Simulation summary

| Compound | Space group | Case | Functional | Remark | Result |
|---|---|---|---|---|---|
| Ba$_2$IP | R$\bar{3}$m | (11$\bar{2}$0) surface, 11.7 Å thick | GGA-PBEsol | - | ionization potential 3.09 eV |
| GePt$_2$Si$_2$ | P$\bar{1}$ | neutral Pt monovacancy (VPt) (9-fold site), relative to the pure elements, supercell of 30 atoms | r²SCAN | - | ΔE$_f$ 2.70 eV |
| Ni$_2$PTe$_2$ | P6$_3$/mmc | substitutional Al on the Ni site (AlNi), 1 out of 12 | vdW-DF2 | - | DOS within ~0.4 eV of E$_F$ 0.521 states/eV per atom |
| HfO$_8$TiV$_2$ | Cmmm | (100) surface, 9.7 Å thick | r²SCAN | - | surface energy per unit area 0.90 J/m² |
| Al$_8$Mo$_3$ | C2/m | substitutional Sn on the Al site (SnAl) (site 2 of 4), 1 out of 24 | optB88-vdW | doubtful: it includes the strain energy of another functional's geometry | substitutional energy 1.86 eV |
| CuNi$_2$Ru | P$\bar{6}$m2 | (11$\bar{2}$0) surface, 7.7 Å thick | HSE | doubtful: it includes the strain energy of another functional's geometry | surface energy per unit area 2.36 J/m² |
| Co$_2$FeNi | P4mm | - | GGA-PBEsol | - | lowest zone-center optical phonon frequency (negative if imaginary) 151.3 cm^-1 |
| Ag$_2$HfZr | Cmm2 | - | HSE | - | theoretical VBM–CBM gap 0.00 eV |